First-principles data

With DFT (r2SCAN), we obtain for Zr5ZnSb2 (#140) a nearest neighbours (Zn–Zn) of 2.77 Å, a nearest neighbours (Zr–Zr) of 2.77 Å, a nearest neighbours (Zr–Zn) of 2.88 Å and a nearest neighbours (Zr–Sb) of 2.92 Å.